Computed values

When MoPt (#11) is calculated with SCAN (remark: doubtful: it includes the strain energy of another functional's geometry), the heat of formation is -0.27 eV atom⁻¹.
We ran MS2 on BaZn (R-3m) and found that its heat of formation is -0.14 eV atom⁻¹.
When Rb2PdF2Br2 (#25) is calculated with DFT (PBEsol), the heat of formation is -1.71 eV atom⁻¹.
We ran DFT (PBEsol) on MgZr2Al (#139) and found that its heat of formation is -0.19 eV atom⁻¹.